crystal & space group & case & theory & remark & result \\
\hline
HfSi$_5$N$_8$ & F$\bar{4}$3m & - & GFN1-xTB (tight binding) & doubtful & hole mass (harmonic mean over directions) 5.980 m_e \\
wolframite-type InTaO$_4$ & - & biaxially strained by -1% in the (010) plane & r2SCAN & - & hole mass (harmonic mean over directions) 2.031 m_e; median energy of the optical transitions 8.447 eV; energy relative to the unstrained cell 2.566 meV/atom; mean in-plane stress, positive in tension -3.085 GPa \\
SnSi$_5$C$_6$ & P$\bar{4}$m2 & - & r2SCAN & doubtful & hole mass (harmonic mean over directions) 0.565 m_e \\
Na$_2$SnBrI$_3$ & I4mm & pressurized to 6 GPa & N12 & doubtful: the k-mesh, or the interpolation on it, may be too coarse & hole mass (harmonic mean over directions) 0.141 m_e \\